Computed values

a Si vacancy with added 2 H near the interface of nitrided SiO2 on 4H-SiC(11-20) (2.2 Å into the 4H-SiC from interface 1) was studied in HSE06 (remark: one site in one model; a broken-symmetry spin state), where its total spin moment in charge state 0 equals 0.00 μ_B and its maximum Hirshfeld spin moment on a single atom (C), charge state 0 equals 0.57 μ_B. interstitial H near the interface of amorphous Al2O3 on monolayer WSe2 (0.4 Å into the monolayer WSe2 from interface 2, bonded to 1 O at charge +1, bonded to 2 Al at charge -1) was studied in HSE06+D3(BJ) (remark: one site in one model), where its total spin moment in charge state 0 equals 1 μ_B, its nearest-neighbour distance of the H atom (H–Se), q = 0 equals 1.549 angstrom, its IAO-based partial atomic charge on H at total charge 0 equals -0.01 e and its maximum Hirshfeld spin moment on a single atom (W), charge state 0 equals 0.60 μ_B. V_O near the amorphous-Al2O3/ZnO(11-20) interface (5.3 Å into the amorphous Al2O3 from interface 2, at a site bonded to 3 Al) was studied in HSE06 (remark: one site in one model), where its total spin moment in charge state +1 equals 1 μ_B, its shortest Al-Al distance across the vacancy in charge state +1 equals 3.16 angstrom and its maximum Hirshfeld spin moment on a single atom (Al), charge state +1 equals 0.35 μ_B. Within HSE06, a Ga dangling bond (backed by three N) with Si in place of the Ga near the interface of SiO2 on GaN(1-100) (0.6 Å into the GaN from interface 1) (remark: one site in one model) is found to have a total spin moment in charge state 0 of 0.00 μ_B, a nearest-neighbour distance of the Si atom (Si–N), q = 0 of 1.887 angstrom and an IAO-based partial atomic charge on Si at total charge 0 of 0.69 e. V_O defect in the interface region of a-ZrO2 on a-SiO2 (2.7 Å into the amorphous SiO2 from interface 2, at a site bonded to 2 Si) was studied in HSE06 (remark: one site in one model), where its total spin moment in charge state 0 equals 0.00 μ_B and its shortest Si-Si distance across the vacancy in charge state 0 equals 2.47 angstrom. Within HSE06, interstitial H near the interface of SiO2 on relaxed Si0.25Ge0.75(001) (1.0 Å into the amorphous SiO2 from interface 2, bonded to 1 Ge + 1 Si at charge +1, bonded to 1 Si at charge -1) (remark: one site in one model) is found to have a total spin moment in charge state 0 of 1 μ_B, a nearest-neighbour distance of the H atom (H–Si), q = 0 of 1.457 angstrom, an IAO-based partial atomic charge on H at total charge 0 of -0.17 e and a maximum Hirshfeld spin moment on a single atom (Ge), charge state 0 of 0.39 μ_B. an O vacancy with 2 H atoms added near the interface between orthorhombic HfO2(100) and amorphous SiO2 (0.7 Å into the orthorhombic HfO2 from interface 1) was studied in HSE06 (remark: one site in one model), where its total spin moment in charge state +1 equals 1 μ_B and its maximum Hirshfeld spin moment on a single atom (Hf), charge state +1 equals 0.36 μ_B. Ga-on-As substitution close to the Al2O3/In0.5Ga0.5As(110) heterointerface (3.1 Å into the In0.5Ga0.5As from interface 1, the upper (110) face of In0.5Ga0.5As against Al2O3, at a site bonded to 2 Ga + 2 In) was studied in HSE06 (remark: one site in one model), where its total spin moment in charge state +1 equals 1 μ_B, its nearest-neighbour distance of the Ga atom (Ga–Ga), q = +1 equals 2.525 angstrom, its IAO-based partial atomic charge on Ga at total charge +1 equals -0.27 e and its maximum Hirshfeld spin moment on a single atom (Ga), charge state +1 equals 0.22 μ_B. an O vacancy with 2 N in place of 2 O beside it near the interface of amorphous La2O3 on amorphous SiO2 (0.5 Å into the amorphous La2O3 from interface 1) was studied in HSE06 (remark: one site in one model), where its total spin moment in charge state +3 equals 1 μ_B and its maximum Hirshfeld spin moment on a single atom (N), charge state +3 equals 0.58 μ_B. a Si dangling bond (backed by three Si) with N in place of the Si near the interface of SiO2 on Si0.75Ge0.25(001) strained to Si (0.8 Å into the Si0.75Ge0.25 from interface 2) was studied in HSE06 (remark: one site in one model), where its total spin moment in charge state -2 equals 0.00 μ_B, its nearest-neighbour distance of the N atom (N–Si), q = -2 equals 1.677 angstrom and its IAO-based partial atomic charge on N at total charge -2 equals -1.09 e. one H2O molecule on free-standing graphene with a 16-atom hole (four rings, fused as in pyrene) whose 10 rim atoms each carry one F (in its physisorption well) was studied in HSE06-D3(BJ) on r²SCAN+rVV10 geometries (remark: the spin state depends on the k-mesh), where its total spin magnetic moment equals 0.95 μ_B. interstitial hydrogen near the interface between HfSiO4 and Si(001) (0.1 Å into the Si from interface 1, the upper (001) face of Si against HfSiO4, bonded to 1 O at charge +1, bonded to 1 Si at charge -1) was studied in HSE06 (remark: one site in one model; its rebonding leaves an atom further out short of a bond), where its total spin moment in charge state 0 equals 1 μ_B, its nearest-neighbour distance of the H atom (H–Si), q = 0 equals 1.509 angstrom, its IAO-based partial atomic charge on H at total charge 0 equals -0.07 e and its maximum Hirshfeld spin moment on a single atom (Si), charge state 0 equals 0.41 μ_B. In_Si near the a-SiO2/a-InGaZnO4 interface (model 2) (0.3 Å into the amorphous SiO2 from interface 1, at a site bonded to 4 O) was studied in HSE06 (remark: one site in one model), where its total spin moment in charge state 0 equals 1 μ_B, its nearest-neighbour distance of the In atom (In–O), q = 0 equals 2.029 angstrom, its IAO-based partial atomic charge on In at total charge 0 equals 1.24 e and its maximum Hirshfeld spin moment on a single atom (O), charge state 0 equals 0.74 μ_B. Within HSE06, N_O with added H near the a-HfO2/a-InGaZn4O7 interface (0.5 Å into the amorphous InGaZn4O7 from interface 1) (remark: one site in one model; the passivant doesn't stay bonded at the defect; its depth differs with its charge) is found to have a total spin moment in charge state +6 of 0.00 μ_B. Within HSE06, Al_In with added F near the a-HfO2/a-In2O3 interface (0.3 Å into the amorphous In2O3 from interface 1) (remark: one site in one model; the passivant doesn't stay bonded at the defect) is found to have a total spin moment in charge state -1 of 0.00 μ_B. Within HSE06, a Si dangling bond (backed by three Si) with B in place of the Si near the interface of nitrided SiO2 on Si(001) (1.4 Å into the Si from interface 1) (remark: one site in one model) is found to have a total spin moment in charge state 0 of 0.00 μ_B, a nearest-neighbour distance of the B atom (B–Si), q = 0 of 2.011 angstrom and an IAO-based partial atomic charge on B at total charge 0 of -0.42 e. a germanium vacancy close to the Ge(001)/GeO2 interface (2.1 Å into the Ge from interface 1, at a site bonded to 4 Ge) was studied in HSE06 (remark: one site in one model; the defect moves or rebonds away from this site), where its total spin moment in charge state -1 equals 1 μ_B, its shortest Ge-Ge distance across the vacancy in charge state -1 equals 2.50 angstrom and its maximum Hirshfeld spin moment on a single atom (Ge), charge state -1 equals 0.43 μ_B. Within HSE06, interstitial Cl near the interface of amorphous Al2O3 on amorphous InGaZnO4 (0.9 Å into the amorphous InGaZnO4 from interface 1, bonded to 1 Ga + 1 Zn at charge +1, bonded to 1 Ga + 1 Zn at charge -1) (remark: one site in one model; the defect moves or rebonds away from this site) is found to have a total spin moment in charge state 0 of 1 μ_B, a nearest-neighbour distance of the Cl atom (Cl–Ga), q = 0 of 2.167 angstrom, an IAO-based partial atomic charge on Cl at total charge 0 of -0.22 e and a maximum Hirshfeld spin moment on a single atom (O), charge state 0 of 0.68 μ_B. oxygen vacancy near the interface of (0001)-oriented GaN with Al2SiO5 (2.5 Å into the amorphous Al2SiO5 from interface 2, the N face, (000-1), of GaN against Al2SiO5, at a site bonded to 1 Al + 1 Si) was studied in HSE06 (remark: one site in one model), where its total spin moment in charge state 0 equals 0.00 μ_B and its shortest Si-Al distance across the vacancy in charge state 0 equals 2.51 angstrom. V_N defect in the interface region of a-Al2O3 on a-Si3N4 (3.1 Å into the amorphous Si3N4 from interface 2, at a site bonded to 3 Si) was studied in HSE06 (remark: one site in one model), where its total spin moment in charge state +1 equals 0.00 μ_B and its shortest Si-Si distance across the vacancy in charge state +1 equals 2.47 angstrom. Within HSE06+D3(BJ), a near-interface hydrogen interstitial in a-SiO2/ML-MoS2 (0.4 Å into the monolayer MoS2 from interface 1, bonded to 1 O at charge +1, bonded to 1 H at charge -1) (remark: one site in one model; the defect moves or rebonds away from this site; its depth differs with its charge) is found to have a total spin moment in charge state -1 of 0.00 μ_B, a nearest-neighbour distance of the H atom (H–H), q = -1 of 0.751 angstrom and an IAO-based partial atomic charge on H at total charge -1 of -0.03 e. a vacant arsenic site near the boundary between the HfO2 overlayer and gallium-terminated GaAs(001) (7.6 Å into the GaAs from interface 1, the upper cation-terminated (001) face of GaAs against HfO2, at a site bonded to 4 Ga) was studied in HSE06 (remark: one site in one model), where its total spin moment in charge state -1 equals 0.00 μ_B and its shortest Ga-Ga distance across the vacancy in charge state -1 equals 2.74 angstrom. Within r²SCAN+rVV10, a single N atom with free-standing graphene containing one Stone-Wales defect (at the transition state for passing through) (remark: bonds of the sheet break open) is found to have a total spin magnetic moment of 1 μ_B. a W vacancy near the interface of amorphous HfO2 on monolayer WS2 (3.1 Å into the monolayer WS2 from interface 2, at a site bonded to 6 S) was studied in HSE06+D3(BJ) (remark: one site in one model; the carrier is trapped on other atoms nearby), where its total spin moment in charge state -3 equals 1 μ_B, its shortest S-S distance across the vacancy in charge state -3 equals 3.02 angstrom and its maximum Hirshfeld spin moment on a single atom (W), charge state -3 equals 0.32 μ_B.